{"compound": "InGa2AlO6", "space_group": "R3, no. 146", "system": "ordered, space group R3, 100% unlike pairs", "method": "r²SCAN", "remark": "doubtful: it includes the strain energy of another functional's geometry", "E − E(R3 order, 54% unlike pairs) [meV per atom]": 4.763}